DFT results

CHGNet 0.3.0 (machine-learned potential) predicts that B1 PbSe (1 1 0) (15.4 Å thick layer) has a surface energy σ of 0.17 J m-2.
LDA predicts that rocksalt MgO (0 0 1) (4.2 Å thick layer) (remark: doubtful: it includes the strain energy of another functional's geometry) has a surface energy σ of 1.23 J m-2. When it is measured, the surface energy is 1.2 J/m² ((001) face, extrapolated to 0 K).
Buckingham (force field) predicts that TiO2-II (0 1 0) (8.4 Å thick layer) has a surface energy σ of 1.84 J m-2. Experimentally, TiO2 (rutile, P42/mnm) has a mean surface energy of 2.2 J/m² (surface enthalpy).
PBEsol predicts that FeNiB (0 1 0) (Ima2) (10.0 Å thick layer) has a surface energy σ of 3.21 J m-2.
RPBE gives cotunnite-type CaH2 (0 1 0) (5.3 Å thick layer) (remark: doubtful: it includes the strain energy of another functional's geometry) a surface energy σ of 0.54 J m-2.
PBEsol predicts that wurtzite AlAs (11-20) (P63mc) (10.0 Å thick layer) has a surface energy σ of 0.73 J m-2.
MACE-MPA-0 (machine-learned potential) predicts that the (010) surface of CoNiSi2 (Pmc21) (11.5 Å film) has a surface energy σ of 2.96 J m-2.
PBE predicts that InAuNiSn (11-20) (P3m1) (6.2 Å thick layer) (remark: doubtful: it includes the strain energy of another functional's geometry) has a surface energy σ of 0.81 J m-2.
WC gives the (110) surface of TiNbCu4 (Amm2) (3.8 Å film) (remark: doubtful: it includes the strain energy of another functional's geometry) a surface energy σ of 2.38 J m-2.
EAM (force field) gives CoAgCu2 (1 1 0) (P4/mmm) (5.7 Å thick layer) a surface energy σ of 1.39 J m-2.
PBE gives BiSbSe3 (0 1 0) (Cc) (7.5 Å thick layer) (remark: doubtful: it includes the strain energy of another functional's geometry) a surface energy σ of 0.17 J m-2.
PBE predicts that rocksalt HfN (0 0 1) (6.8 Å thick layer) has a surface energy σ of 1.47 J m-2.
r²SCAN gives the (100) surface of CaLaAlO4 (I4mm) (3.7 Å film) a surface energy σ of 1.23 J m-2.
PBE gives TaGe2 (0 0 1) (Fddd) (6.7 Å thick layer) (remark: doubtful: it includes the strain energy of another functional's geometry) a surface energy σ of 1.62 J m-2.
PBE predicts that Mg2CdO3 (0 1 0) (Immm) (6.7 Å thick layer) has a surface energy σ of 0.62 J m-2.
PET-OMat-S (machine-learned potential) gives marcasite-type RuAs2 (0 1 0) (15.4 Å thick layer) a surface energy σ of 1.21 J m-2.